Calculated properties

HSE06-D3(BJ)//r2SCAN+rVV10 with a ωB97M-V cluster correction run on Si(111):H with one H per top Si, etch step (*Si)SiCl3 + Cl(g) → *Si• + SiCl4(g) (Cl• breaking the last Si-Si back bond; once the site has reacted with 2 HCl), A = 1.15 nm² per surface cell (remark: not checked against measurements; its electronic state is in doubt; without the halogen atom's spin-orbit coupling) finished: E_ads before reaction (negative = bound) = -0.16 eV
ωB97M-V//r2SCAN+rVV10 run on amorphous SiO2 with 4.1 OH per nm², etch step (*O)3Si(OH) + HCl(g) → (*O)3SiCl + H2O(g) (HCl replacing OH), at a site where one Si atom starts bonded to O at 1.59, O at 1.61, O at 1.64, O at 1.65 Å, 1.45 nm² cell (remark: not checked against measurements; one patch of a glass that a learned potential made; one site of one small amorphous model; the surface is metastable, as it has a lower form) finished: E_ads before reaction (negative = bound) = -0.41 eV, net reaction energy including product desorption, relative to the separated reactants = 0.45 eV, ΔE (separated reactants → separated products, best site) = 0.41 eV, reaction energy before product desorption, relative to the separated reactants = 0.24 eV, E_des(product) = 0.21 eV